Computed values

1. 4H-SiC, B-vacancy pair (B_C–V_Si), hk pair with h on the Si sublattice and k on the C sublattice, net magnetic moment 0 μB when the charge is +3 and 1 μB when it is +2: HISS (remark: it has rearranged away from the named sites; the spin is unsure; may be a broken-symmetry spin state; one charge is never the lowest (negative U); such values missed their lab check) vertical emission energy for recombination of a conduction band electron with the defect in charge state +3 2.16 eV, vertical photoionization energy for electron emission from charge state +2 3.05 eV, E_em for hole capture at q = +2 (vertical, if radiative) 0.63 eV, vertical valence-band-to-defect transition energy, initial charge +3 1.52 eV
2. α-quartz SiO2 (P3221), Al on Si's site next to interstitial F, net spin 1 μB at charge +1 and 0 μB at charge 0: HSE (remark: the same atoms are lower as another defect; such energies were too low in their lab check) vertical emission energy for recombination of a conduction band electron with the defect in charge state +1 6.51 eV, vertical valence-band-to-defect transition energy, initial charge +1 1.31 eV